Simulation summary

BiNaRb2 (P63/mmc) was studied in r²SCAN+rVV10, where its net magnetic moment μ equals 0.00 μ_B/atom.
Within DFT (r2SCAN), Y5Zr2N6F2 (R-3m) is found to have a net magnetic moment μ of 0.00 μ_B/atom.
Within DFT (r2SCAN), Si4O8Se (P1) is found to have a net magnetic moment μ of 0.00 μ_B/atom.
Al3BaLiN4 (I41/a) was studied in r²SCAN+rVV10, where its net magnetic moment μ equals 0.00 μ_B/atom.